## As$_2$LaLi$_3$ (10$\bar{1}$0) [P$\bar{3}$m1], thickness t = 14.9 Å
HSE12s results
electron affinity: 3.5 eV

## EuZn$_2$ [Imma]
r2SCAN results
magnetic moment: 2.4 μB/atom

## I$_2$O$_2$Sr$_2$Zn [C2/m], aluminum-for-zinc substitution (AlZn), substituted fraction x = 1/6
EV93 results
net spin moment of the cell: 1.011 μB
largest spin moment on one atom: 0.107 μB

## Ta2Si [I4/mcm], Mg substituting for Si, 12.5% Mg
LDA results
density of states within about 0.4 eV of the Fermi level: 0.628 states/eV per atom

## AlCu$_2$Pd (110) [F$\bar{4}$3m], thickness t = 8.3 Å
EAM (force field) results
surface energy: 1.4 J/m2

## beta-B$_3$Si, oxygen-for-boron substitution (OB) (site 2 of 4), substituted fraction x = 1/48
r2SCAN results
lattice constant a: 8.369 Å
lattice constant b: 12.62 Å
lattice constant c: 6.144 Å
mean distance from the doped site to its 6 nearest neighbours: 2.112 Å
change in volume per atom: -0.415 %

## Pb4Sn4Se2Te3S3 [C2/m]
HSE06 results
volume: 29 Å³/atom

## C$_2$GaInNb$_4$ [P$\bar{6}$m2], neutral carbon vacancy (VC), vs. pure elements, 32 atoms/cell
r²SCAN+SOC results
formation energy: 2.7 eV

## Zn7S5SeTe [R3m]
TPSSh results
calculated widest gap near the Fermi level: 1.049 eV
calculated gap between filled and empty levels: 1.049 eV

## BRu (110) [I4$_1$md], thickness t = 6.0 Å
HSE06 results
remark: doubtful: it includes the strain energy of another functional's geometry
surface energy: 2.9 J/m2

## As$_3$GaIn$_3$P (11$\bar{2}$0) [P3m1], thickness t = 8.4 Å
PBEsol+D3(BJ) results
calculated smallest direct gap: 1.315 eV

## IrRhW (010) [P2$_1$/m], thickness t = 10.8 Å
r²SCAN+SOC results
remark: doubtful: it includes the strain energy of another functional's geometry
surface energy: 2.7 J/m2